compound  space group  method  remark  result
cubic Cu7Ru  Fm-3m, #225  PET-OMat-S (machine-learned potential)  -  VRH shear modulus G 48.32 GPa; VRH Young's modulus 131.3 GPa; C11 184.3 GPa; C12 139.5 GPa; C44 80.34 GPa; Poisson's ratio (Voigt–Reuss–Hill average) 0.358
rhombohedral Li4NaNBr2  R-3m, #166  MACE-MPA-0 (machine-learned potential)  -  VRH shear modulus G 24.57 GPa; VRH Young's modulus 60.06 GPa; C11 73.05 GPa; C12 27.55 GPa; C13 13.18 GPa; C33 71.80 GPa
monoclinic ZnV  P21/m, #11  PET-MAD-S 1.6 (machine-learned potential)  -  VRH shear modulus G 75.36 GPa; VRH Young's modulus 193.6 GPa; Poisson's ratio (Voigt–Reuss–Hill average) 0.284; aggregate compressional wave velocity VP 5.883 km s⁻¹; transverse wave speed cT in a polycrystalline solid 3.229 km s⁻¹; Debye temperature ΘD from the average sound velocity 451.6 K
tetragonal ZnBa2O2ClBr  I4mm, #107  SevenNet-l3i5+D3(BJ) (machine-learned potential)  -  VRH shear modulus G 24.87 GPa; VRH Young's modulus 63.86 GPa; C11 96.38 GPa; C12 67.21 GPa; C13 26.81 GPa; C33 52.45 GPa
hexagonal Mg2Ba2P2O  P63/mmc, #194  PET-OMat-S (machine-learned potential)  -  VRH shear modulus G 28.43 GPa; VRH Young's modulus 72.35 GPa; C11 90.61 GPa; C12 52.09 GPa; C13 27.38 GPa; C33 86.00 GPa
rhombohedral Li2CsAs  R-3m, #166  MACE-MPA-0 (machine-learned potential)  -  VRH shear modulus G 15.29 GPa; VRH Young's modulus 37.42 GPa; C11 68.74 GPa; C12 13.45 GPa; C13 -0.04 GPa; C33 46.32 GPa
Ga2Al5P7  Imm2  PET-OMat-S (machine-learned potential)  -  VRH shear modulus G 48.15 GPa; VRH Young's modulus 120.3 GPa; Poisson's ratio (Voigt–Reuss–Hill average) 0.249; Vickers hardness predicted by an empirical model 7.270 GPa; aggregate compressional wave velocity VP 7.188 km s⁻¹; transverse wave speed cT in a polycrystalline solid 4.154 km s⁻¹
orthorhombic Ti2N2O  Cmc21, #36  GAM  -  VRH shear modulus G 31.98 GPa; VRH Young's modulus 86.35 GPa; Poisson's ratio (Voigt–Reuss–Hill average) 0.350; aggregate compressional wave velocity VP 7.054 km s⁻¹; transverse wave speed cT in a polycrystalline solid 3.389 km s⁻¹
orthorhombic Ga2BaSe2Te2  Cccm, #66  PET-OMAD-S (machine-learned potential)  -  VRH shear modulus G 14.95 GPa; VRH Young's modulus 37.47 GPa; Poisson's ratio (Voigt–Reuss–Hill average) 0.253; aggregate compressional wave velocity VP 2.949 km s⁻¹; transverse wave speed cT in a polycrystalline solid 1.696 km s⁻¹; Debye temperature ΘD from the average sound velocity 177.6 K
rhombohedral ordered Mg0.4Zn0.6S0.8Te0.2  R3m, #160  SevenNet-0 (machine-learned potential)  -  VRH shear modulus G 9.13 GPa; VRH Young's modulus 25.98 GPa; C11 83.47 GPa; C12 46.55 GPa; C13 35.89 GPa; C33 101.8 GPa
tetragonal Zr3TaCN3  P4mm, #99  PET-OMat-S (machine-learned potential)  -  VRH shear modulus G 140.6 GPa; VRH Young's modulus 355.0 GPa; C11 427.4 GPa; C12 212.9 GPa; C13 112.9 GPa; C33 508.6 GPa
Cd5S2Se2Te  R3m  DFT-PBEsol  -  VRH shear modulus G 15.11 GPa; VRH Young's modulus 41.31 GPa; C11 73.32 GPa; C12 44.44 GPa; C13 37.02 GPa; C33 83.11 GPa
tetragonal Cu3ScMg2  P4/mmm, #123  MACE-MPA-0 (machine-learned potential)  -  VRH shear modulus G 34.97 GPa; VRH Young's modulus 89.43 GPa; C11 102.7 GPa; C12 57.34 GPa; C13 52.49 GPa; C33 82.06 GPa
Cd5SSe3Te  I4mm  PET-OMAD-S (machine-learned potential)  -  VRH shear modulus G 22.90 GPa; VRH Young's modulus 60.98 GPa; C11 98.45 GPa; C12 54.24 GPa; C13 46.67 GPa; C33 66.61 GPa
TaNbCuAl3  R3m  DFT-PBEsol  -  VRH shear modulus G 124.6 GPa; VRH Young's modulus 299.3 GPa; C11 324.7 GPa; C12 73.77 GPa; C13 87.52 GPa; C33 357.4 GPa
rhombohedral ordered Cd0.125Hg0.5Zn0.375Te  R3m, #160  Stillinger-Weber (force field)  -  VRH shear modulus G 17.28 GPa; VRH Young's modulus 46.19 GPa; C11 76.24 GPa; C12 36.75 GPa; C13 32.01 GPa; C33 69.91 GPa
rhombohedral Zn2Be2CdSe5  R3m, #160  SevenNet-l3i5 (machine-learned potential)  -  VRH shear modulus G 23.06 GPa; VRH Young's modulus 61.00 GPa; C11 86.03 GPa; C12 38.93 GPa; C13 36.88 GPa; C33 124.2 GPa
Mo2NbSi2  P4/mbm  SevenNet-l3i5 (machine-learned potential)  -  VRH shear modulus G 71.19 GPa; VRH Young's modulus 192.2 GPa; C11 294.3 GPa; C12 173.0 GPa; C13 180.2 GPa; C33 267.3 GPa
rhombohedral ordered InP0.75Sb0.25  R3m, #160  PET-OMat-S (machine-learned potential)  -  VRH shear modulus G 21.68 GPa; VRH Young's modulus 56.77 GPa; C11 84.55 GPa; C12 32.10 GPa; C13 29.07 GPa; C33 97.03 GPa
Cd2Mg3ZnO6  P1  DFT-PBEsol  -  VRH shear modulus G 33.70 GPa; VRH Young's modulus 92.26 GPa; Poisson's ratio (Voigt–Reuss–Hill average) 0.369; aggregate compressional wave velocity VP 5.784 km s⁻¹; transverse wave speed cT in a polycrystalline solid 2.637 km s⁻¹
Mg2Ge3S3Se2  R-3m  PET-MAD-S 1.6 (machine-learned potential)  -  VRH shear modulus G 40.68 GPa; VRH Young's modulus 101.6 GPa; C11 117.7 GPa; C12 39.48 GPa; C13 44.87 GPa; C33 113.8 GPa
tetragonal NbTiGe  I4/mmm, #139  PET-OMat-S (machine-learned potential)  -  VRH shear modulus G 51.42 GPa; VRH Young's modulus 137.3 GPa; C11 188.0 GPa; C12 146.9 GPa; C13 72.22 GPa; C33 296.1 GPa
trigonal AlGa2AsSb2  P3m1, #156  DFT-HSE06  -  VRH shear modulus G 36.34 GPa; VRH Young's modulus 90.31 GPa; C11 110.9 GPa; C12 33.14 GPa; C13 28.82 GPa; C33 123.2 GPa
Hg2SSe  I-42d  DFT (LDA)  -  VRH shear modulus G 15.36 GPa; VRH Young's modulus 42.58 GPa; C11 72.82 GPa; C12 56.57 GPa; C13 56.73 GPa; C33 72.70 GPa
cubic MnZrBa2O6  Fm-3m, #225  PET-OMat-S (machine-learned potential)  not the ground state  VRH shear modulus G 97.30 GPa; VRH Young's modulus 238.9 GPa; C11 271.5 GPa; C12 83.55 GPa; C44 99.59 GPa; Poisson's ratio (Voigt–Reuss–Hill average) 0.228
Y3SeP2  Immm  PET-OMat-S (machine-learned potential)  -  VRH shear modulus G 54.19 GPa; VRH Young's modulus 133.2 GPa; Poisson's ratio (Voigt–Reuss–Hill average) 0.229; aggregate compressional wave velocity VP 5.628 km s⁻¹; transverse wave speed cT in a polycrystalline solid 3.336 km s⁻¹; Debye temperature ΘD from the average sound velocity 385.8 K
tetragonal ZnPb3Se4  P4/mmm, #123  DFT-PBEsol  -  VRH shear modulus G 25.96 GPa; VRH Young's modulus 66.63 GPa; C11 87.00 GPa; C12 52.09 GPa; C13 14.89 GPa; C33 124.0 GPa
monoclinic AlMnAgTe3  Cm, #8  DFT-PBEsol  not the ground state  VRH shear modulus G 13.78 GPa; VRH Young's modulus 37.70 GPa; highest spin magnetic moment among all atomic sites 4.263 μB; Poisson's ratio (Voigt–Reuss–Hill average) 0.367; aggregate compressional wave velocity VP 3.524 km s⁻¹; transverse wave speed cT in a polycrystalline solid 1.613 km s⁻¹
trigonal Ga2Rh2Ge  P-3m1, #164  SevenNet-0 (machine-learned potential)  -  VRH shear modulus G 15.63 GPa; VRH Young's modulus 45.35 GPa; C11 170.5 GPa; C12 139.9 GPa; C13 141.7 GPa; C33 188.1 GPa
ullmannite-type BiIrTe  -  DFT-r2SCAN  -  VRH shear modulus G 74.71 GPa; VRH Young's modulus 185.7 GPa; C11 242.4 GPa; C12 59.10 GPa; C44 65.15 GPa
orthorhombic Zr2MgO5  Cmcm, #63  SevenNet-0+D3(BJ) (machine-learned potential)  -  VRH shear modulus G 53.83 GPa; VRH Young's modulus 143.2 GPa; highest Γ-point phonon frequency of the simulation cell 690.3 cm-1; Poisson's ratio (Voigt–Reuss–Hill average) 0.331; aggregate compressional wave velocity VP 6.994 km s⁻¹; transverse wave speed cT in a polycrystalline solid 3.518 km s⁻¹
Al2CS  P-4m2  PET-OMAD-S (machine-learned potential)  -  VRH shear modulus G 62.72 GPa; VRH Young's modulus 158.8 GPa; C11 235.8 GPa; C12 25.99 GPa; C13 79.93 GPa; C33 174.9 GPa